PBEsol+D3(BJ) gives SnSiO4 in P-421m (remark: doubtful: it includes the strain energy of another functional's geometry) a heat of formation of -2.23 eV/atom.